Computed values

According to r2SCAN+rVV10, Cs₂LiInBi₂ intermetallic in Ibam, #72 has an occupied Bi 6s band center relative to the valence band maximum of -10.30 eV, an electron occupation of the 6p subshell per bismuth atom of 4.1 and an occupied Bi 6p band center relative to the valence band maximum of -1.49 eV.